Calculated properties

Calculations on tetragonal IrNiSn$_4$ (P4/mmm) with BEEF-vdW yield a mean density of states in a window of roughly ±0.2 eV centred on E$_F$ of 0.402 states/eV per atom.